Simulation summary

Calculations on an isolated 1.07 nm thick (111) slab of nickel monoaluminide (space group Pm-3m) (thickness 13 atomic layers, two Al-terminated surfaces, plus an ordered top-side F adlayer, areal density 7.1 at./nm²) with r²SCAN yield a separation of atomic planes 1 and 2 from the top after relaxation of 1.088 Å, a separation of atomic planes 2 and 3 from the top after relaxation of 0.473 Å and a separation of atomic planes 3 and 4 from the top after relaxation of 0.957 Å.